Calculated properties

Crystal  Space group  Functional  Photon energy at which the direct absorption coefficient reaches 1 μm⁻¹ [eV]  Theoretical E_onset − E_g [eV]  Photon energy at which the direct absorption coefficient reaches 10 μm⁻¹ [eV]  Direct optical absorption coefficient α at λ = 589 nm [per μm]  Limiting efficiency of a 0.5-micrometre-thick solar cell based on the direct absorption spectrum [%]
K3B6O10Cl  R3m, rhombohedral  r²SCAN shifted to the HSE06 gap  7.02  0.09  7.99  0.00  0.0
Rb3Ca2Br7  I4/mmm, tetragonal  r²SCAN+rVV10 shifted to the HSE06 gap  5.59  0.26  6.34  0.00  0.0
KBiTe2O8  C2/c  r²SCAN shifted to the HSE06 gap  3.61  0.33  3.69  0.00  0.8
Rb3UCl7  Cm, monoclinic  r²SCAN+U shifted to the HSE06 gap  3.95  0.70  5.37  0.00  0.6
RbTaWO6  Imma, orthorhombic  r²SCAN shifted to the HSE06 gap  4.42  0.19  4.73  0.00  0.0
CaBiO(CO3)F  Pcca  r²SCAN shifted to the HSE06 gap+SOC  4.26  0.64  5.19  0.00  0.1
NaGdCu2F8  I422, tetragonal  r²SCAN shifted to the HSE06 gap  5.72  0.46  7.52  0.00  0.0
BiNi2SbO6  R3  r²SCAN+U shifted to the HSE06 gap  3.75  0.14  3.97  0.00  0.4